Calculated properties

Crystal	Space group	Case	Method	Surface energy γ [J m⁻²]
orthorhombic Pt₃Ni₂Al	No. 65	(010) facet, film thickness 5.8 Å	GGA-PBEsol	2.26